DFT results

According to r²SCAN+rVV10 and r²SCAN, SeS2 [P1] (remark: signs depend on the cell's orientation) has a piezoelectric stress coefficient (e21) of 0.03 C/m², a piezoelectric stress coefficient (e22) of 0.12 C/m², a piezoelectric stress coefficient (e23) of -0.02 C/m², a piezoelectric stress coefficient (e24) of 0.00 C/m², a piezoelectric stress coefficient (e25) of -0.03 C/m² and a piezoelectric stress coefficient (e26) of 0.05 C/m².
According to r2SCAN, AgMgAsO4 [I-4] (remark: signs depend on the cell's orientation) has a piezoelectric stress coefficient (e14) of -0.17 C/m², a piezoelectric stress coefficient (e15) of -0.04 C/m², a piezoelectric stress coefficient (e31) of -0.01 C/m² and a piezoelectric stress coefficient (e36) of -0.30 C/m².
According to r²SCAN+rVV10 and r²SCAN, alpha-ZnCl2 (remark: signs depend on the cell's orientation) has a piezoelectric stress coefficient (e14) of 0.13 C/m² and a piezoelectric stress coefficient (e36) of 0.22 C/m².
According to r²SCAN+U and HSE06, GeVMoO6 [Pc] (remark: signs depend on the cell's orientation) has a piezoelectric stress coefficient (e11) of -0.81 C/m², a piezoelectric stress coefficient (e12) of -0.76 C/m², a piezoelectric stress coefficient (e13) of -0.18 C/m², a piezoelectric stress coefficient (e15) of 0.27 C/m², a piezoelectric stress coefficient (e24) of 0.32 C/m² and a piezoelectric stress coefficient (e26) of -1.22 C/m².
According to r2SCAN, SrAl4S7 [Pmn21] (remark: signs depend on the cell's orientation) has a piezoelectric stress coefficient (e15) of 0.72 C/m², a piezoelectric stress coefficient (e24) of 0.19 C/m², a piezoelectric stress coefficient (e31) of 0.40 C/m², a piezoelectric stress coefficient (e32) of 0.36 C/m² and a piezoelectric stress coefficient (e33) of 0.80 C/m².
At the r2SCAN level, Ga8SbAs7 [F-43m] (remark: signs depend on the cell's orientation) shows a piezoelectric stress coefficient (e14) of 0.27 C/m².
According to r2SCAN, HfZr2Ni4Bi4 [I-42m] (remark: signs depend on the cell's orientation) has a piezoelectric stress coefficient (e14) of -0.14 C/m² and a piezoelectric stress coefficient (e36) of -0.12 C/m².
At the r²SCAN+rVV10 and r²SCAN level, LiC5H3O2N4·2H2O [P1] (remark: signs depend on the cell's orientation) shows a piezoelectric stress coefficient (e21) of 0.06 C/m², a piezoelectric stress coefficient (e22) of 0.03 C/m², a piezoelectric stress coefficient (e23) of -0.19 C/m², a piezoelectric stress coefficient (e24) of -0.01 C/m², a piezoelectric stress coefficient (e25) of 0.10 C/m² and a piezoelectric stress coefficient (e26) of -0.17 C/m².
At the r2SCAN level, Nb2Rh2InSb [I-42d] (remark: signs depend on the cell's orientation) shows a piezoelectric stress coefficient (e14) of 0.85 C/m² and a piezoelectric stress coefficient (e36) of 0.88 C/m².
According to r²SCAN+rVV10 and r²SCAN, ZnGa2Te2Se2 [C2] (remark: signs depend on the cell's orientation) has a piezoelectric stress coefficient (e34) of 0.00 C/m² and a piezoelectric stress coefficient (e36) of 0.03 C/m².
According to r²SCAN+rVV10 and r²SCAN, Mg2TeSe [P3m1] (remark: signs depend on the cell's orientation) has a piezoelectric stress coefficient (e15) of 0.13 C/m², a piezoelectric stress coefficient (e22) of -0.07 C/m², a piezoelectric stress coefficient (e31) of 0.15 C/m² and a piezoelectric stress coefficient (e33) of -0.42 C/m².
According to r2SCAN, MgGe(SO4)3 [R3c] (remark: signs depend on the cell's orientation) has a piezoelectric stress coefficient (e15) of -0.19 C/m², a piezoelectric stress coefficient (e22) of 0.09 C/m², a piezoelectric stress coefficient (e31) of -0.01 C/m² and a piezoelectric stress coefficient (e33) of 0.02 C/m².
According to r²SCAN+U and HSE06, ZnFeSnF6 [C2] (remark: signs depend on the cell's orientation) has a piezoelectric stress coefficient (e14) of -0.15 C/m², a piezoelectric stress coefficient (e16) of 0.23 C/m², a piezoelectric stress coefficient (e21) of 0.73 C/m², a piezoelectric stress coefficient (e22) of 1.38 C/m², a piezoelectric stress coefficient (e23) of 0.60 C/m² and a piezoelectric stress coefficient (e25) of 0.19 C/m².
According to r2SCAN, beta-SrAl2O4 [P63] (remark: signs depend on the cell's orientation) has a piezoelectric stress coefficient (e14) of 0.10 C/m², a piezoelectric stress coefficient (e15) of -0.01 C/m², a piezoelectric stress coefficient (e31) of -0.01 C/m² and a piezoelectric stress coefficient (e33) of 0.02 C/m².
At the r2SCAN level, PtGeTe [P213] (remark: signs depend on the cell's orientation) shows a piezoelectric stress coefficient (e14) of 0.11 C/m².
According to r2SCAN, Y2VO4(AsO4) [I-4m2] (remark: signs depend on the cell's orientation) has a piezoelectric stress coefficient (e15) of -0.15 C/m² and a piezoelectric stress coefficient (e31) of 0.11 C/m².